DFT results

At the PBEsol ΔSCF on r2SCAN+rVV10 geometries level, an F atom (bonded to W; F-W 1.80 Å; one of 3 alike) of intact adsorbed WF6 on F-covered AlN(0001) (3 F per 4 topmost Al) (coverage 1.00 × 10¹⁴ cm⁻²) (remark: not checked against measurements; the slab has an unscreened polarization field; a bond of the surface opens; less sure, as electrons probably drifted into a level that the hole pulls down) shows a F 1s core-level shift (CLS) from the line of F bound to W in gas-phase WF$_{6}$ of -0.13 eV.